Simulation summary

Formula	Symmetry	Case	Method	Remark	Result
Sn2SiS6	C2/c, monoclinic	-	strained cells' levels (r²SCAN, without spin-orbit coupling)	-	holes' deformation potential 1.2 eV
Sr6ScGaB6O18	R-3, rhombohedral	-	DD-RSH-CAM with spin-orbit coupling	-	calculated excess of the least direct gap over the band gap by DD-RSH-CAM 0.09 eV
SnZnAg2TeS3	P1, triclinic	temperature: 300	Boltzmann equation in r²SCAN	-	mean lattice thermal conductivity at 300 K by the Boltzmann equation in r2SCAN 0.64 W/(m K); lattice thermal conductivity in its worst direction at 300 K by the Boltzmann equation in r2SCAN 0.58 W/(m K); ratio of the best direction's lattice thermal conductivity to the worst's at 300 K by the Boltzmann equation in r2SCAN 1.24; mean width of the phonons, as a share of their frequency, in r2SCAN at 300 K 4.5 %; share of the lattice thermal conductivity that is tunnelling between modes at 300 K by the Boltzmann equation in r2SCAN 15.47 %
chalcopyrite silver aluminum ditelluride	-	-	DFT-r2SCAN	-	electronic permittivity 7.57; lowest optical vibration at Γ 32 cm⁻¹; highest vibration at Γ, with the longitudinal shift 329 cm⁻¹
ThRbF5	P2_1/c, monoclinic	-	DFT-r2SCAN	-	formation energy -4.11 eV per atom
MoAlO4	Cmmm, orthorhombic	-	Boltzmann equation in r²SCAN+U	without scattering by spins	ratio of the best direction's lattice thermal conductivity to the worst's at 300 K by the Boltzmann equation in r2SCAN+U 1.31; lattice thermal conductivity in its worst direction at 300 K by the Boltzmann equation in r2SCAN+U 18.24 W/(m K); mean lattice thermal conductivity at 300 K by the Boltzmann equation in r2SCAN+U 21.81 W/(m K)
Pb4PtK	Immm, orthorhombic	-	DFT-r2SCAN	-	density 8.36 g/cm³; energy above competing phases 14 meV/atom; cohesive energy 3.22 eV/atom; states at Fermi level 0.32 per eV per atom
Hg6Sb5Br7	Pa-3, cubic	-	r²SCAN+rVV10	-	magnetic moment 0.00 μB per atom